First-principles data

Task: estimate the RPBE at r²SCAN's lattice result for P on Si's site next to interstitial C in 4H-SiC in P63mc (4H polytype, charge +1, Cs symmetry) (remark: the ground state's spin is unsure).
Answer: bond length C-C (at the defect) 1.365 Å and bond length P-C (the shortest at the defect) 1.708 Å